When Al in place of one Ni atom 1.4 Å below the Al-terminated NiAl(100) surface is calculated with RPBE on rescaled rev-vdW-DF2 geometries (remark: the same calculation in rev-vdW-DF2 missed its lab check on pure metals), the E_segr from a like site at 4.3 Å depth to this site (negative if exothermic) is -0.11 eV. When an added Zn atom in a-Si4O5N2 (charge +1, Fermi level at mid-gap, mean over cells' lowest sites) is calculated with HSE06 on r2SCAN geometries (remark: not checked against measurements; a learned potential made the glass; charge or spin leaves the guest in some cells), the solution energy relative to an isolated Zn atom is 0.04 eV. When the abstraction reaction ReCl5 + H → ReCl4 + HCl in the gas phase is calculated with ωB97X-D3(BJ), the activation entropy at 298 K and 1 bar (from separated reactants, quartet path) is -76.3 J/(mol K) and the zero-point contribution to the activation enthalpy (from separated reactants, quartet path) is 2.0 kJ/mol. When a Zn atom (bonded to 4 O; to 5 O without the defect; 2.60 Å from the defect) at interstitial H (charge +1; as a hydroxyl; nearest metals In at 2.5 Å, Zn at 2.6 Å, In at 2.6 Å, Zn at 2.7 Å and Ga at 2.9 Å) in amorphous InGaZnO4 with a low mass density of 5.53 g cm⁻³ is calculated with HSE06 on r2SCAN geometries (remark: such values missed their lab check; a learned potential made the glass; includes a lasting rearrangement of the glass), the nuclear quadrupole coupling constant C_Q of ⁶⁷Zn is 24.9 MHz. When the open ledge with line direction [1-100] on the (0001)-oriented surface of cobalt metal [P6_3/mmc] (unreconstructed, one layer high, from the vicinal (11-28) surface with terraces 4.9 Å wide, mean of two alternating steps, mean over the Co atoms with 10 neighbours within 2.92 Å) is calculated with PBEsol, the displacement Δz from the ideal bulk site along the outward normal of the vicinal surface is 0.04 Å, the average bond length change relative to bulk is -0.3 %, the εd − EF (occupied states only) is -2.09 eV and the atomic moment μat is 1.65 μB. We ran r2SCAN on an O atom (bonded to 3 In and 1 Zn; 2.70 Å from the defect) at an O vacancy holding two H (charge 0; as two H on metals; the missing O was bonded to 3 In and 1 Zn; nearest metals In at 2.1 Å, In at 2.2 Å, Zn at 2.3 Å, In at 3.1 Å and In at 3.2 Å) in In-Ga-Zn oxide (amorphous, 10:1:1 metal atomic ratio) (remark: such values missed their lab check; a learned potential made the glass) and found that its C_Q(¹⁷O) is 1.80 MHz and its electric-field-gradient (EFG) asymmetry η is 0.32. We ran PBE0-D3(BJ)//ωB97X-D3(BJ) on the gas-phase dissociative electron attachment e⁻ + RuH2(CO)2 → RuH(CO)2⁻ + H (remark: not checked against measurements) and found that its thermochemical threshold at 0 K is 1.14 eV. When Al substituting for Sc at the metastable form of the coincidence interface of Al3Sc(111) with N-terminated wurtzite AlN(000-1) (substituting on the most compressed Sc site, one antisite atom per 1.16 nm², matched at 4:13 surface cells, rotated by 13.9°, AlN strained by 3.2% and 3.2%) is calculated with r2SCAN (remark: not checked against measurements; an idealized interface, with no sites tried inside the AlN; the clean interface may be only metastable), the segregation energy relative to a substitutional site in bulk Al3Sc (negative = favorable segregation) is -0.23 eV. We ran HSE06 on Ga_Al in alpha-aluminium oxide [R-3c] (charge -2, Ga relaxed off the site) and found that its interatomic distance from Ga to each of its 3 nearest O among the neighbours of Ga and of its original site is 2.09 Å, its Ga–O bond-stretching force constant k (3 closest O among the neighbours of Ga and of its original site) is 4.1 eV/Å², its d(Ga–O) for the 4th–6th nearest O atoms among those neighbouring Ga or its original site is 2.50 Å and its Ga–O bond-stretching force constant (4th to 6th closest O atoms among the neighbours of Ga and of its original site) is 0.7 eV/Å². We ran r2SCAN-D4//ωB97X-D3(BJ) on gaseous TiOF (name: fluorooxotitanium) (remark: not checked against measurements; an electronic state is unsure; a ground state's spin is unsure) and found that its electron affinity E(optimized neutral) − E(optimized anion) is 1.49 eV. When atomic Si adsorbed on Co/Si-terminated CoSi(100) precovered with 14.1 Si per nm² (1.56 nm² cell) is calculated with r2SCAN+rVV10//rev-vdW-DF2 (remark: the same calculation in rev-vdW-DF2 missed its lab check on clean surfaces; an adsorbed state may be short-lived; the slab's lower magnetic state isn't used), the energy of formation from SiH4(g) and H2(g) is 0.08 eV. When a surface Si atom (bonded to 4 Ni and Si, and to C of the adsorbate; level with the adsorbate-free surface's top heavy atom) beside intact adsorbed CF3COOH on clean (010) face of orthorhombic NiSi (Pnma, shortest axis b) (coverage 0.89 per nm²) is calculated with r2SCAN ΔSCF on r2SCAN+rVV10 geometries (remark: its lab check passed, but had no case like this; the thin slab distorts; the surface is metastable, as it has a lower form; at best metastable, as a reacted form is lower), the binding energy Eb of the silicon 2p3/2 level with respect to the Fermi energy after calibration to one experimental line is 99.30 eV, the silicon 2p3/2 core-electron binding energy shift (ΔCEBE) from the same level in the substrate is -0.27 eV, the Si 2p3/2 BE shift from the substrate line (initial-state part only) is -0.24 eV and the screening component of the substrate-referenced silicon 2p3/2 binding-energy shift is -0.03 eV. We ran ωB97M-V//r2SCAN+rVV10 on the reaction [C4H4N]* + HfCl4 → Cl* + [C4H4N]HfCl3 at a full inhibitor layer of pyrrole (bound by pyrrole + OH* → C4H4N* + H2O; 3.3 per nm²), less one molecule per cell, on a-HfO2 (6.7 OH/nm²) (1.19 nm² cell) (remark: not checked against measurements; from a constrained structure, not a true saddle; one patch of a glass that a learned potential made; the products lie above the transition state) and found that its transition-state energy referenced to the reactants at infinite separation is -1.13 eV. When antipolar orthorhombic (Pbca) Hf0.5Zr0.5O2 with Ga on 6.25% of the cation sites and compensating vacancies on 1.56% of the O sites (clamped to the polar phase's (111) plane at -2% biaxial strain, in its own lowest orientation, one quasi-random Hf15Zr15Ga2O63 cell) is calculated with r2SCAN+rVV10 (remark: not checked against measurements; the monoclinic phase is strongly distorted), the excess energy over the monoclinic thin film is -12.0 meV per formula unit. We ran r2SCAN+rVV10 on an F atom (bonded to W, and to Mg of the surface; one of 4 alike) of intact adsorbed WF6 on clean (100) surface of MgO (coverage 0.71 per nm²) (remark: a bond of the surface opens) and found that its F-W bond distance is 1.93 Å, its fluorine–magnesium bond distance to the surface is 2.06 Å and its height h above the top non-H atom of the adsorbate-free slab is 2.1 Å. We ran PBEsol on a 4-atom Pt cluster on Ru(0001), with a quarter layer of O in hcp hollows (2×2) (lowest form found, unreacted with the surface) (remark: the same calculation in r2SCAN+rVV10 missed its lab check; a larger cell may hold a lower, longer shape; rests on an intact structure that is metastable against reacting with the surface; the program warned about an electronic state) and found that its Eb = (E_slab + n E_atom − E_cluster/slab)/n is 5.52 eV.